DFT results

Task: estimate the r2SCAN+rVV10 result for the (0001) surface of GaSCl (space group R3m) (remark: may be polar).
Answer: surface energy 0.2 J/m²

Q: What does DFT-r2SCAN give for the (100) surface of tetragonal Nb₆O (space group P4₂/mnm)?
A: The surface energy is 2.2 J/m².